Within transition-state theory on r²SCAN+rVV10 (no better than guessing on published processes), the initial uptake of RuO4 after the inhibitor benzotriazole (100 Pa; a full layer wherever it stays) on bare Ru(0001) vs. methylated amorphous SiO$_{2}$ standing in for SiOCH, σ(Si-CH$_{3}$) = 2.8 nm⁻², σ(OH) = 1.4 nm⁻² (at 10 Pa precursor) (remark: this method missed its lab check on sticking probabilities; first steps on ideal surfaces, not a film's selectivity; one patch of a glass that a learned potential made; the slab may have a lower form; this approach missed its lab check on selectivity; uptake on Ru(0001) may be too high; uptake on SiOCH may be too low) is found to have a log10[uptake rate on Ru(0001) / uptake rate on SiOCH] at 150 °C of 13.2, a log10[uptake rate on Ru(0001) / uptake rate on SiOCH] at 250 °C of 11.5 and a log10[uptake rate on Ru(0001) / uptake rate on SiOCH] at 350 °C of 10.2.